Computed values

LAK on r2SCAN geometries run on InGaZnO4 in the amorphous phase, In atom (neighbours O at 1.98, 2.08, 2.10 and 2.10 Å; nearest metal Ga at 3.16 Å; 2.65 Å from the defect) at an O vacancy (charge +1; the missing O was bonded to 2 In and 2 Ga; nearest metals In at 2.0 Å, Ga at 2.1 Å, Ga at 2.3 Å, In at 2.6 Å and Zn at 2.9 Å) (remark: not checked against measurements; a learned potential made the glass; it may ionize in a larger cell; the isotropic part lacks core polarization; this form is never the stable one in HSE06) finished: ¹¹⁵In isotropic hyperfine coupling constant = 143 MHz, smallest-magnitude principal value of the ¹¹⁵In hyperfine tensor = 137 MHz, ¹¹⁵In hyperfine interaction along the principal axis of second-strongest coupling = 139 MHz, ¹¹⁵In A-tensor principal value (largest by absolute value) = 152 MHz